DFT results

rev-vdW-DF2 gives solid Zn2(C7H16NO)2(Et)2 (C7H16NO has SMILES CN(C)CCC(C)(C)[O-]) (molecular solid, space group: P21/c, formula units per primitive cell: 2) a mean r(Zn–O) of 2.010 Å, a mean r(Zn–C) of 1.988 Å, a mean r(Zn–N) of 2.232 Å, a shortest intermolecular d(H···H) of 2.16 Å, a shortest intermolecular C···H distance of 2.93 Å and a shortest intermolecular d(C···C) of 3.69 Å.